Simulation summary

Compound  Symmetry  System  Method  Remark  Result
AuNiPt4  #123  (101) surface, 10.7 Å slab  HSEsol  -  magnetic moment 0.3 Bohr magnetons per atom
ScTbGe  #139  -  HSE12s  -  D(E) averaged from about 0.2 eV below to about 0.2 eV above EF 0.327 states/eV per atom; spin polarization ratio near the Fermi energy 51.94 %; largest local magnetic moment (spin contribution) 6.295 μ_B
Rh3Ti5  #229  -  HSEsol  -  D(E) averaged from about 0.4 eV below to about 0.4 eV above EF 0.853 states/eV per atom
Mo2WTa  #71  (010) surface, 9.0 Å slab  LDA (VWN)  -  calculated band gap 0.0 eV
ThSiSe  #139  In substituting for Si (In_Si), site fraction 1/10  GAM  doubtful  D(E) averaged from about 0.4 eV below to about 0.4 eV above EF 0.313 states/eV per atom
Cu3Ni2Pt  #166  (0001) surface, 18.8 Å slab  r2SCAN+rVV10  -  surface energy per unit area 1.8 J/m^2
SnGe2Se2Te  Cmc21  -  DFT-PBEsol  -  shear sound speed (polycrystalline) 1.857 km/s; elastic Debye temperature θD 206.2 K
AgCuF6  R-3  (10-10) surface, 6.1 Å film  HISS  -  largest local magnetic moment (spin contribution) 1.235 μ_B
ZnNi6Ru  #123  -  PBEsol+DMFT  -  largest lasting magnetic moment of any d shell in the paramagnetic regime 0.394 μ_B; max. instantaneous d moment 1.559 μ_B; quasiparticle mass enhancement 1.654
BaFeNiP2O8  R3  -  hybrid DFT (HSE06)  -  largest local magnetic moment (spin contribution) 3.681 μ_B
NiTaSi  #62  -  WC  -  D(E) averaged from about 0.4 eV below to about 0.4 eV above EF 0.566 states/eV per atom
ZrCs2Br5I  #107  Ba substituting for Cs (Ba_Cs), site fraction 1/8  DFT-PBEsol  -  substitutional energy -0.5 eV
Ba4N2HBr  R-3m  (11-20) surface, 8.0 Å film  TM  -  EA 1.4 eV
K3HSe2O8  #12  -  AM05  doubtful  hole eff. mass (directional harmonic avg.) 4.428 m_e
RhWV2  #123  (110) surface, 4.3 Å slab  DFT-PBEsol  -  D(E) averaged from about 0.2 eV below to about 0.2 eV above EF 1.052 states/eV per atom
W4NbS8Se2  #8  ultrathin sheet, 2 ML  hybrid DFT (HSE06)  -  calculated band gap 0.0 eV